CHCCCHCHO + O → CHCCCHCO + OH reaction with all species adsorbed on Ir(100)
functional: harmonic transition-state theory on optB88-vdW//rev-vdW-DF2
remark: the same calculation in rev-vdW-DF2 missed its lab check on barriers; a lower minimum than the products' lies just after the saddle
log10 of the backward rate constant in site⁻¹ s⁻¹ at 300 °C and unit coverages: 0.1

NH<sub>3</sub> + F → NH<sub>2</sub> + HF reaction with all species adsorbed on Rh(100)
functional: harmonic transition-state theory on RPBE//rev-vdW-DF2
log10 of the backward rate constant in site⁻¹ s⁻¹ at 300 °C and unit coverages: 7.4

the reaction HCHO* → HCO* + H* on Ru(0001) precovered with 5.9 CH3 per nm², 1.02 nm² cell
functional: harmonic transition-state theory on rev-vdW-DF2
remark: this method missed its lab check on clean surfaces' barriers; an adsorbed state may be short-lived
log10 of the backward rate constant in site⁻¹ s⁻¹ at 300 °C and unit coverages: 6.7

the reaction SiH3N(CH3)2* → N(CH3)2* + SiH3* on Ni/Si-terminated NiSi(010) (axes b < a < c)
functional: harmonic transition-state theory on optB88-vdW//rev-vdW-DF2
remark: the same calculation in rev-vdW-DF2 missed its lab check on barriers; a pose with a barely broken bond is lower
log10 of the backward rate constant in site⁻¹ s⁻¹ at 300 °C and unit coverages: 8.6